Simulation summary

Compound & Symmetry & Case & Method & Result \\
\hline
CoNiO4 & R-3m & -4.5% uniaxial strain along [11-20], other dimensions held & PBE+D3(BJ) & mean distance to the nearest neighbour 1.853 Å; shortest distance from Co to its first shell of neighbours 1.851 Å; longest distance from Co to its first shell of neighbours 1.871 Å \\
PbZrSrBaO$_6$ & Pmmm, no. 47 & keeping the BaSrZrTiO$_6$ lattice & DFT (PBE) & mean distance to the nearest neighbour 2.198 Å; mean distance from the Pb site to its 6 nearest neighbours 2.069 Å \\
SnHfBa$_3$O$_7$ & I4mm, no. 107 & keeping the Sr$_3$HfSnO$_7$ lattice & DFT (PBEsol) & mean distance to the nearest neighbour 2.164 Å; mean distance from the Ba site to its first shell of neighbours 2.800 Å \\
MoTiSeTe$_3$ & - & 2D sheet & DFT (PBEsol) & mean distance to the nearest neighbour 2.612 Å; height between the outermost atoms 3.736 Å; lattice constant a 3.416 Å; lattice constant b 6.132 Å; mean distance from the Ti site to its 6 nearest neighbours 2.689 Å \\
Si$_2$GeSn & Pmm2, no. 25 & strained +1.5% in shear between [100] and [001] & DFT (PBEsol) & mean distance to the nearest neighbour 2.444 Å; shortest distance from Ge to its first shell of neighbours 2.431 Å; longest distance from Ge to its first shell of neighbours 2.603 Å \\
PtTi$_6$ZrSi$_8$ & Pm, no. 6 & uniaxially strained by +2.25% along [001], zero transverse strain & DFT (r2SCAN) & mean distance to the nearest neighbour 2.495 Å; shortest distance from Si to its first shell of neighbours 2.407 Å; longest distance from Si to its first shell of neighbours 3.312 Å \\
Hg$_2$Cd$_2$Se$_3$Te & Pm, no. 6 & strained +4.5% in shear between [100] and [001] & DFT (PBEsol) & mean distance to the nearest neighbour 2.666 Å; longest distance from Se to its first shell of neighbours 2.669 Å \\
ScAgOSe & Pmm2, no. 25 & keeping the AgAlOSe lattice & PBE+D3(BJ) & mean distance to the nearest neighbour 2.266 Å; mean distance from the Sc site to its 2 nearest neighbours 1.864 Å \\
W$_3$Ta$_4$ZrC$_8$ & R3m, no. 160 & ε$_{biax}$ = -2.4% in the (0001) plane, all other strains zero & DFT (PBEsol) & mean distance to the nearest neighbour 2.165 Å; shortest distance from W to its first shell of neighbours 2.135 Å; longest distance from W to its first shell of neighbours 2.178 Å \\
GeS (germanium(II) sulfide) & - & 2D sheet, both in-plane lattice constants changed by -0.75% & DFT (PBE) & mean distance to the nearest neighbour 2.424 Å; height between the outermost atoms 2.556 Å; shortest distance from S to its first shell of neighbours 2.424 Å; longest distance from S to its first shell of neighbours 2.458 Å \\
half-Heusler MgAuSn & F-43m & +2.4% uniaxial strain along [110], other dimensions held & DFT (PBEsol) & mean distance to the nearest neighbour 2.789 Å; shortest distance from Sn to its first shell of neighbours 2.791 Å; longest distance from Sn to its first shell of neighbours 2.813 Å \\
BiSbSe$_3$ & - & 2D sheet, both in-plane lattice constants changed by +4% & DFT (PBEsol) & mean distance to the nearest neighbour 2.880 Å; height between the outermost atoms 6.625 Å; shortest distance from Sb to its first shell of neighbours 2.827 Å; longest distance from Sb to its first shell of neighbours 3.011 Å \\
Cd$_3$Mg$_2$STe$_4$ & Cm, no. 8 & uniaxially strained by -2.4% along [010], zero transverse strain & DFT (PBE) & mean distance to the nearest neighbour 2.695 Å; shortest distance from Cd to its first shell of neighbours 2.587 Å; longest distance from Cd to its first shell of neighbours 2.850 Å \\
BiLaS$_3$ & P3m1, no. 156 & keeping the LaYS$_3$ lattice & DFT (PBE) & mean distance to the nearest neighbour 2.806 Å; mean distance from the Bi site to its 4 nearest neighbours 2.734 Å \\
ScB2As3 & P-3m1 & on the lattice of AlB2As3 & PBE+D3(BJ) & mean distance to the nearest neighbour 2.214 Å; mean distance from the Sc site to its first shell of neighbours 2.663 Å \\
TiSSe & - & sheet, +3% biaxial strain in its plane & DFT (PBEsol) & mean distance to the nearest neighbour 2.463 Å; height between the outermost atoms 2.886 Å; shortest distance from S to its first shell of neighbours 2.407 Å; longest distance from S to its first shell of neighbours 2.407 Å \\